{"formula": "bare molybdenum(110) versus amorphous SiO2, OH coverage 4.1 nm⁻²", "case": "initial uptake of Hf(NO3)4 with no inhibitor, 10 Pa precursor partial pressure", "xc": "transition-state theory on optB88-vdW//r2SCAN+rVV10 (no better than guessing on published processes)", "remark": "r2SCAN+rVV10 missed its lab check on sticking probabilities; first steps on ideal surfaces, not a film's selectivity; one patch of a glass that a learned potential made; the limits are for a further step that takes 1 s or no time; the slab has a lower form; this approach missed its lab check on selectivity; uptake on Mo(110) may be too high", "lower limit of log10 of the uptake rate on Mo(110) over that on SiO2 (150 °C)": 0.0, "upper limit of log10 of the uptake rate on Mo(110) over that on SiO2 (150 °C)": 1.5}
{"formula": "Ti(NH)F2(a) → TiNF2(a) + H(a) on TiN(100)-N/Ti", "xc": "rev-vdW-DF2", "N-H distance in the transition state (breaking bond) [Å]": 1.37, "magnitude of the transition state's imaginary frequency (rigid slab) [cm-1]": 1421, "net Bader charge on the adsorbate in the transition state [e]": -0.47, "zero-point correction to the forward barrier [eV]": -0.10}
{"formula": "Al3Sc", "sg": "Pm-3m", "case": "free-standing 1.02 nm thick (100) film, 5 atomic layers, both faces Al-terminated, with 6 N atoms/nm² adsorbed in an ordered layer on the top face", "xc": "r²SCAN", "height of N above the film's highest atom [Å]": 0.31, "shortest distance from adsorbed N to Al [Å]": 2.07, "shortest distance from adsorbed N to Sc [Å]": 2.46}
{"formula": "freestanding HfO2 membrane with (101) faces and 6 cation layers, derived from the tetragonal P42/nmc polymorph", "case": "indexed on a 3.6 × 3.6 × 5.2 Å cell, bare, doped with 1 Al for Hf and 1 interstitial H per 45 Å² cell, dopants in the outermost cation layer", "xc": "r2SCAN+rVV10", "remark": "not checked against measurements; includes the doped film's leaving its phase", "solution energy (taking up corundum and H2O and giving off monoclinic HfO2) [eV per Al]": -1.116, "change on doping in the vacuum-level step (face near the dopants minus far face) [eV]": -2.78}
{"formula": "Rh(acac)3 adsorbed on Si-terminated MnP-type RhSi(011) (axes b < a < c)", "case": "acac: acetylacetonate", "xc": "rev-vdW-DF2", "remark": "this method missed its lab check on binding energies", "harmonic free energy of adsorption at 10 Pa (200 °C) [eV]": -0.03, "harmonic free energy of adsorption at 10 Pa (300 °C) [eV]": 0.32, "harmonic free energy of adsorption at 10 Pa (400 °C) [eV]": 0.67}
{"formula": "bare RuAl(110)", "case": "surface Al atom (bonded to 6 Ru and 3 Al, and to N and C of the adsorbate; 0.3 Å below the adsorbate-free surface's top heavy atom) beside intact adsorbed pyridine, coverage 1.00 per nm²", "xc": "r2SCAN+rVV10", "shortest bond length Al-Ru [Å]": 2.39, "longest bond length Al-Ru [Å]": 2.59, "shortest bond length Al-Al [Å]": 2.75, "longest bond length Al-Al [Å]": 3.00, "bond length Al-N (to the adsorbate) [Å]": 2.10, "bond length Al-C (to the adsorbate) [Å]": 2.17}
{"formula": "reduced-density amorphous InGaZnO4 (ρ = 4.75 g cm⁻³)", "case": "Ga atom (bonded to 4 O at 1.83 to 1.87 Å), quenched structure 7, no defects", "xc": "LAK on r2SCAN geometries", "remark": "such values missed their lab check; a learned potential made the glass", "quadrupole coupling C_Q of ⁷¹Ga [MHz]": 12.4}
{"formula": "first transition state in the aqueous oxidation of the Ga-P bond of Ga(OH)2(H2O)-PH2 (a cluster model of GaP) by H2O2", "case": "3 further explicit waters, etchant at 1 mol/L, multistep oxidation; at this point: P-O forms, O-O breaks and 2 H transfers", "xc": "B3LYP-D4/C-PCM", "Ga-P distance (bond to the leaving group) [Å]": 2.345, "magnitude of the imaginary frequency [cm-1]": 552}
{"formula": "amorphous In-Ga-Zn oxide (In:Ga:Zn = 1:4:1)", "case": "O atom (bonded to 2 In and 1 Ga; 3.02 Å from the defect) at interstitial H (charge +1; as a hydroxyl; nearest metals Ga at 2.5 Å, In at 2.7 Å, Ga at 2.8 Å, In at 3.1 Å and Ga at 3.2 Å)", "xc": "r²SCAN", "remark": "such values missed their lab check; a learned potential made the glass", "quadrupole coupling C_Q of ¹⁷O [MHz]": 4.46, "field-gradient asymmetry η": 0.36}
{"formula": "w-GaN:La with La at 33.3% of cation sites", "case": "cell and ions relaxed to zero stress, single Ga32La16N48 SQS cell", "xc": "HSE", "remark": "not checked against measurements", "longitudinal sound speed along c at open circuit [km/s]": 5.95}
{"formula": "wurtzite-phase Zn0.67Mg0.33O in which sulfur occupies 4.17% of the anion positions", "case": "zero stress, single Zn32Mg16O46S2 SQS, monodomain state", "xc": "r²SCAN", "remark": "the same calculation in r2SCAN+rVV10 missed its lab check", "piezoelectric constant d33 [pm/V]": 14.1, "piezoelectric constant d31 [pm/V]": -6.5, "piezoelectric constant d15 [pm/V]": -10.3, "piezoelectric constant d33,f of a clamped film (along c) [pm/V]": 7.27}
{"formula": "gas-phase dissociation Nb(NEt2)⁺ (rearranged) → Nb⁺ + NEt2", "xc": "ωB97M-V//ωB97X-D3(BJ)", "remark": "not checked against measurements; unsure, as CCSD(T) disagrees; an atom's spin-orbit lowering may be too small", "dissociation energy at 0 K [eV]": 4.32}